First-principles data

| Compound | Case | Functional | Remark | Thermodynamic energy threshold E_thr at 0 K [eV] |
|---|---|---|---|---|
| IrCl₂ + H⁺ + 2e⁻ channel in the electron ionization of gas-phase IrHCl₂ | - | B2GP-PLYP-D3(BJ)//ωB97X-D3(BJ) | not checked against measurements | 16.26 |
| the gas-phase dissociative ionization e⁻ + CrCl → Cr + Cl⁺ + 2 e⁻ | - | CCSD(T)//ωB97X-D3(BJ) | not checked against measurements | 16.78 |
| the gas-phase dissociative electron attachment e⁻ + GeF4(NHMe2) → GeF4⁻ + HNMe2 | - | B2GP-PLYP-D3(BJ)//ωB97X-D3(BJ) | not checked against measurements | -0.38 |
| the gas-phase ion-pair formation e⁻ + n-C3F7OCH3 → CF3CF2CF2OCH2⁺ + H⁻ + e⁻ | parent molecule: heptafluoropropyl methyl ether | ωB97M-V//ωB97X-D3(BJ) | not checked against measurements | 11.48 |
| gas-phase dissociative electron attachment e⁻ + 4-FC6H4NH2 → C6H4F⁻ (SMILES Fc1cc[c]cc1) + NH2 | parent molecule: 4-fluoroaniline | B2GP-PLYP-D3(BJ)//ωB97X-D3(BJ) | not checked against measurements | 3.12 |
| gas-phase dissociative ionization e⁻ + TeH(vinyl) → Te(vinyl)⁺ + H + 2 e⁻ | - | B2GP-PLYP-D3(BJ)//ωB97X-D3(BJ) | not checked against measurements | 10.78 |
| gas-phase dissociative electron attachment e⁻ + FeCpH → FeCp + H⁻ | - | PBE0-D3(BJ)//ωB97X-D3(BJ) | not checked against measurements; a ground state's spin is unsure | 2.43 |
| the gas-phase ion-pair formation e⁻ + SiCl2(OMe2) → SiCl2⁻ + Me2O⁺ + e⁻ | - | PBE0-D3(BJ)//ωB97X-D3(BJ) | not checked against measurements | 8.95 |